At the ωB97M-V/SMD//B3LYP-D4 level, the third intermediate in the aqueous cleavage of the Ge-O bond of GeF3-OSiH3 (a cluster model of SiGe's oxide) by H2O2 (keeping its O-O bond) (3 further explicit waters, etchant at 1 mol/L, associative path; at this point: adduct) shows a Wiberg index of the scissile Ge–O bond to the leaving group of 0.38, an intrinsic atomic orbital (IAO) charge on the Ge center of 1.82 e and an IAO charge q(O) of the leaving atom of -0.82 e. At the ωB97M-V/SMD//B3LYP-D4 level, the first transition state for cleavage of the Ge–O bond in the GeO2 cluster model Ge(OH)3-OGe(OH)3 by H2PO4⁻ in aqueous solution (3 further explicit waters, etchant at 1 mol/L, associative path; at this point: Ge-O forms) shows a Wiberg index of the scissile Ge–O bond to the leaving group of 0.71, an intrinsic atomic orbital (IAO) charge on the Ge center of 1.74 e, an IAO charge q(O) of the leaving atom of -0.92 e and a WBI(Ge–O, forming) of 0.21. According to ωB97M-V/SMD//B3LYP-D4, the second transition state in the aqueous cleavage of the Ge-O bond of Ge(OH)3-OSiH3 (a cluster model of SiGe's oxide) by OH⁻ (3 further explicit waters, etchant at 1 mol/L, associative path; at this point: Ge-O breaks) has a Wiberg index of the scissile Ge–O bond to the leaving group of 0.16, an intrinsic atomic orbital (IAO) charge on the Ge center of 1.74 e and an IAO charge q(O) of the leaving atom of -1.04 e. At the ωB97M-V/SMD//B3LYP-D4 level, the third TS in the Ge-O bond-breaking reaction between HF2⁻(aq) and the GeO2 model cluster GeCl(OH)2-OGeH3 (3 further explicit waters, etchant at 1 mol/L, associative path; at this point: Ge-O breaks) shows a Wiberg index of the scissile Ge–O bond to the leaving group of 0.07, an intrinsic atomic orbital (IAO) charge on the Ge center of 1.66 e and an IAO charge q(O) of the leaving atom of -0.84 e. According to ωB97M-V/SMD//B3LYP-D4, TS2 (GeF3-OGe(OH)3 + H3PO4, Ge–O cleavage, GeO2 cluster model, aq.) (3 further explicit waters, etchant at 1 mol/L, associative path; at this point: Ge-O forms) has a Wiberg index of the scissile Ge–O bond to the leaving group of 0.73, an intrinsic atomic orbital (IAO) charge on the Ge center of 1.87 e, an IAO charge q(O) of the leaving atom of -0.93 e and a WBI(Ge–O, forming) of 0.04. At the ωB97M-V/SMD//B3LYP-D4 level, the second intermediate in the aqueous cleavage of the Ge-O bond of GeF3-OSiH3 (a cluster model of SiGe's oxide) by HF (3 further explicit waters, etchant at 1 mol/L, associative path; at this point: adduct) shows a Wiberg index of the scissile Ge–O bond to the leaving group of 0.54, an intrinsic atomic orbital (IAO) charge on the Ge center of 1.85 e and an IAO charge q(O) of the leaving atom of -0.94 e. According to ωB97M-V/SMD//B3LYP-D4, the second intermediate in the aqueous cleavage of the Ge-O bond of Ge(OH)F2-OGe(OH)3 (a cluster model of GeO2) by F⁻ (3 further explicit waters, etchant at 1 mol/L, associative path; at this point: adduct) has a Wiberg index of the scissile Ge–O bond to the leaving group of 0.62, an intrinsic atomic orbital (IAO) charge on the Ge center of 1.80 e and an IAO charge q(O) of the leaving atom of -0.97 e. According to ωB97M-V/SMD//B3LYP-D4, the third transition state in the aqueous cleavage of the Ge-O bond of Ge(OH)2F-OSiH3 (a cluster model of SiGe's oxide) by acid hydrolysis with H3O⁺ (3 further explicit waters, etchant at 1 mol/L, associative path; at this point: Ge-O breaks) has a Wiberg index of the scissile Ge–O bond to the leaving group of 0.08, an intrinsic atomic orbital (IAO) charge on the Ge center of 1.85 e and an IAO charge q(O) of the leaving atom of -0.89 e. At the ωB97M-V/SMD//B3LYP-D4 level, the fourth transition state in the aqueous cleavage of the Ge-O bond of Ge(OH)3-OSiH3 (a cluster model of SiGe's oxide) by two HF (3 further explicit waters, etchant at 1 mol/L, its parts already together, associative path; at this point: H transfer) shows a Wiberg index of the scissile Ge–O bond to the leaving group of 0.48, an intrinsic atomic orbital (IAO) charge on the Ge center of 1.76 e and an IAO charge q(O) of the leaving atom of -0.90 e. According to ωB97M-V/SMD//B3LYP-D4, the second transition state in the aqueous cleavage of the Ge-O bond of Ge(OH)3-OSi(OH)3 (a cluster model of SiGe's oxide) by HF (3 further explicit waters, etchant at 1 mol/L, associative path; at this point: H transfer) has a Wiberg index of the scissile Ge–O bond to the leaving group of 0.43, an intrinsic atomic orbital (IAO) charge on the Ge center of 1.78 e and an IAO charge q(O) of the leaving atom of -0.89 e. At the ωB97M-V/SMD//B3LYP-D4 level, the intermediate of the aqueous Ge(OH)3-OGe(OH)3 + OH⁻ reaction (Ge–O cleavage, GeO2 cluster model) (3 further explicit waters, etchant at 1 mol/L, associative path; at this point: adduct) shows a Wiberg index of the scissile Ge–O bond to the leaving group of 0.53, an intrinsic atomic orbital (IAO) charge on the Ge center of 1.71 e and an IAO charge q(O) of the leaving atom of -0.94 e. At the ωB97M-V/SMD//B3LYP-D4 level, the first intermediate in the aqueous cleavage of the Ge-O bond of Ge(OH)3-OH by F⁻ (3 further explicit waters, etchant at 1 mol/L, associative path; at this point: adduct) shows a Wiberg index of the scissile Ge–O bond to the leaving group of 0.60, an intrinsic atomic orbital (IAO) charge on the Ge center of 1.75 e, an IAO charge q(O) of the leaving atom of -0.88 e and a Wiberg index of the Ge–F bond just formed of 0.45. According to ωB97M-V/SMD//B3LYP-D4, the second transition state in the aqueous cleavage of the Ge-O bond of GeH3-OH by H3PO4 (3 further explicit waters, etchant at 1 mol/L, associative path; at this point: Ge-O breaks and H transfer) has a Wiberg index of the scissile Ge–O bond to the leaving group of 0.21, an intrinsic atomic orbital (IAO) charge on the Ge center of 0.79 e and an IAO charge q(O) of the leaving atom of -0.72 e. At the ωB97M-V/SMD//B3LYP-D4 level, the fourth transition state in the aqueous cleavage of the Ge-O bond of Ge(OH)2F-OGe(OH)3 (a cluster model of GeO2) by water (3 further explicit waters, in pure water, associative path; at this point: Ge-O breaks) shows a Wiberg index of the scissile Ge–O bond to the leaving group of 0.09, an intrinsic atomic orbital (IAO) charge on the Ge center of 1.83 e and an IAO charge q(O) of the leaving atom of -0.85 e. At the ωB97M-V/SMD//B3LYP-D4 level, the second intermediate in the aqueous cleavage of the Ge-O bond of Ge(OH)3-OGe(OH)3 (a cluster model of GeO2) by two HF (3 further explicit waters, etchant at 1 mol/L, its parts already together, associative path; at this point: adduct) shows a Wiberg index of the scissile Ge–O bond to the leaving group of 0.43, an intrinsic atomic orbital (IAO) charge on the Ge center of 1.79 e, an IAO charge q(O) of the leaving atom of -0.82 e and a Wiberg index of the Ge–F bond just formed of 0.51. At the ωB97M-V/SMD//B3LYP-D4 level, the first transition state for cleavage of the Ge–O bond in the GeO2 cluster model GeCl2(OH)-OGeH3 by HF2⁻ in aqueous solution (3 further explicit waters, etchant at 1 mol/L, associative path; at this point: Ge-F forms) shows a Wiberg index of the scissile Ge–O bond to the leaving group of 0.80, an intrinsic atomic orbital (IAO) charge on the Ge center of 1.43 e, an IAO charge q(O) of the leaving atom of -0.91 e and a WBI(Ge–F, forming) of 0.09.